Calculated properties

At the r²SCAN with independent particles and G0W0's gap, at long wavelengths level, cubic CaBa2SeO6 (Fm-3m) shows an IPA birefringence Δn(0) in the static limit of 0.000 and a n(0) (IPA) of 1.88.
According to r²SCAN+rVV10 with independent particles and HSE06's gap, at long wavelengths, hexagonal HgIn2Se2 (mercury indium selenide) (P-6m2) has an IPA birefringence Δn(0) in the static limit of 0.273 and a n(0) (IPA) of 2.78.
At the r²SCAN+rVV10 with independent particles and G0W0's gap, at long wavelengths level, Cs2MgI2Cl2 (I4/mmm) shows an IPA birefringence Δn(0) in the static limit of 0.025 and a n(0) (IPA) of 1.71.
According to r²SCAN+rVV10 with independent particles and r²SCAN+rVV10's gap, at long wavelengths, monoclinic HfSiTe4 (C2/m) has an IPA birefringence Δn(0) in the static limit of 1.012 and a n(0) (IPA) of 3.63.